First-principles data

compound; space group; system; functional; relative volume change [%]
IrPt2NiSi2; #166; at 8 GPa; DFT-LDA; -3.849